Calculated properties

formula	space group	case	functional	remark	result
Mn substituting for Al at the Σ5 (310)[001] symmetric tilt grain boundary in NiAl with the CsCl structure	-	solute concentration at the boundary of 1 atom/0.78 nm²	r2SCAN	not checked against measurements	solute segregation energy to the energetically preferred site from a substitutional site in bulk NiAl (negative if bound) -0.14 eV
Al₂O₃ on arsenic-terminated (001) In₀.₅Ga₀.₅As	-	As atom (bonded to 1 Ga at 2.49 Å, 1 As at 2.50 Å and 1 In at 2.63 Å; 0.0 Å from the defect's centre; 1.0 Å into the In0.5Ga0.5As from the interface) at an As dangling bond (backed by one As, one Ga and one In) (charge -1; 1.0 Å into the In0.5Ga0.5As from the interface) in a stack	HSE06 ΔSCF	atoms' shifts narrowly missed their lab check; one small model of the interface; the alloy is an ordered stand-in	As 3d CLS vs. the mean BE in the defect-free In₀.₅Ga₀.₅As interior -0.21 eV
CaPtIn	#62	r2SCAN-relaxed structure, b < a < c	r2SCAN+SOC	-	specific Sharvin conductance, (001) plane 0.290 ×10¹⁵ S/m²; specific Sharvin conductance, (100) plane 0.342 ×10¹⁵ S/m²; specific Sharvin conductance, (010) plane 0.519 ×10¹⁵ S/m²; specific Sharvin conductance, (110) plane 0.494 ×10¹⁵ S/m²; specific Sharvin conductance, (101) plane 0.338 ×10¹⁵ S/m²; specific Sharvin conductance, (011) plane 0.487 ×10¹⁵ S/m²
[Pb(NH₃)(H₂O)₅]²⁺ in aqueous solution	-	pentagonal pyramidal, singlet	B3LYP-D4/C-PCM with 12 explicit outer waters	-	dav(Pb–N_ammine) 2.453 Å; average Pb–OH₂ bond length 2.706 Å; number of solute–H···OH₂ hydrogen bonds to the outer waters 10; number of solute–outer water hydrogen bonds with the solute as acceptor 5